Computed values

## Ca2Zn6Ge3 (P-62m)
r²SCAN results
rigidity modulus: 43 GPa
Young's modulus: 107 GPa

## In2GeS4 (C2/m, no. 12)
r²SCAN results
rigidity modulus: 28 GPa
Young's modulus: 73 GPa

## V3NbO8 (Cm, no. 8)
r²SCAN+U results
rigidity modulus: 56 GPa
Young's modulus: 151 GPa

## W4Sn3CrCu24S32 (I-42m, no. 121)
r²SCAN results
rigidity modulus: 25 GPa
Young's modulus: 69 GPa

## tetragonal dimanganese boride
r²SCAN results
rigidity modulus: 175 GPa
Young's modulus: 414 GPa

## GaAgI4 (I-4, no. 82)
r²SCAN+rVV10 results
rigidity modulus: 6 GPa
Young's modulus: 16 GPa

## Sc5Sb4Se (I4/m, no. 87)
r²SCAN+rVV10 results
rigidity modulus: 46 GPa
Young's modulus: 115 GPa

## Zn9Pd2Ca3 (Immm, no. 71)
r²SCAN results
rigidity modulus: 29 GPa
Young's modulus: 77 GPa

## InAg2La (Fm-3m, no. 225)
r²SCAN results
rigidity modulus: 21 GPa
Young's modulus: 56 GPa

## Ni2O3 (R-3c)
r²SCAN results
rigidity modulus: 87 GPa
Young's modulus: 231 GPa

## Ru4Ti3Si (R-3m, no. 166)
r²SCAN results
rigidity modulus: 132 GPa
Young's modulus: 337 GPa

## Ti2Zn2In (Cmmm)
r²SCAN results
rigidity modulus: 69 GPa
Young's modulus: 168 GPa